Computed values

## Ag3Cu, (0001) thin film, roughly 9 angstroms thick
GGA-PBEsol results
unit-cell parameter a: 5.590 Å
mean nearest-neighbour (NN) spacing: 2.731 Å
geometric thickness (center to center of the outermost atoms): 6.849 Å